DFT results

## monoclinic gallium oxide, S–N defect pair (S_O–N_O), charge -1, on the O site with 4 Ga at 1.87 to 2.07 Å and the O site with 3 Ga at 1.84 to 1.94 Å, atom: S with 3 Ga at 2.16 to 2.31 Å, part of the defect
PBEsol ΔSCF on r²SCAN geometries results
remark: such values missed their lab check, which had only other elements
S 2p core-level binding energy shift relative to substitutional S on the O site in charge state 0: -0.65 eV

## C (carbon) (#227), vacancy–S defect pair (V_C–S_C), charge 0, atom: S with 6 C at 1.95 Å, part of the defect
HSE06 ΔSCF on r²SCAN geometries results
remark: such values missed their lab check, which had only other elements; one k-point can split like atoms by about 0.3 eV
S 2p core-level binding energy shift relative to substitutional S on the C site in charge state +2: -3.57 eV

## cubic zinc sulfide, H interstitial (H_i), charge -1, atom: S with 4 Zn at 2.31 to 2.67 Å, 4.5 Å from the defect
PBEsol ΔSCF on r²SCAN geometries results
remark: such values missed their lab check, which had only other elements
S 2p core-electron binding energy shift (ΔCEBE) relative to the pristine lattice: -0.64 eV

## monoclinic hafnium oxide, W–S defect pair (W_Hf–S_O), charge +2, on the O site with 3 Hf at 2.04 to 2.14 Å, atom: S with 1 W at 2.28 Å, 4 Hf at 2.43 to 3.21 Å and 7 O at 2.60 to 2.92 Å, part of the defect
HSE06 ΔSCF on r²SCAN geometries results
remark: such values missed their lab check, which had only other elements
S 2p core-level binding energy shift relative to substitutional S on the O site in charge state 0: 1.09 eV